Computed values

## NiPt2B (space group Pnma)
r2SCAN results
magnetic moment: 0.0 μB per atom

## In4SbAsP2 (space group I-42m)
r2SCAN+rVV10 results
magnetic moment: 0.0 μB per atom

## SnS2 (space group P-3c1)
r2SCAN+rVV10 results
magnetic moment: 0.0 μB per atom

## GaAl3As4 (space group P6_3mc)
HSE06 results
magnetic moment: 0.0 μB per atom

## IrBe (space group P-6m2)
r2SCAN results
magnetic moment: 0.0 μB per atom

## Cr2ZrTe4 (space group P2_1/m)
r2SCAN+rVV10 results
magnetic moment: 0.0 μB per atom

## NaCaPr6Ni16In16 (space group C2/m)
PBEsol results
remark: 4f moments left out
magnetic moment: 0.0 μB per atom

## La2ThAlC (space group P4/mmm)
PBEsol results
magnetic moment: 0.0 μB per atom

## Pd2Hg2Al (space group Cmmm)
r2SCAN results
magnetic moment: 0.0 μB per atom

## Sc3Zr6C8 (space group P1)
r2SCAN results
magnetic moment: 0.1 μB per atom

## TiVInC (space group P6_3mc)
PBEsol results
magnetic moment: 0.0 μB per atom

## Cr2GeC (space group R-3m)
r2SCAN results
magnetic moment: 0.0 μB per atom